When Li2AgNbS4 (P-42m) is calculated with DFT-PBE, the Debye temperature derived from elastic moduli is 194.1 K.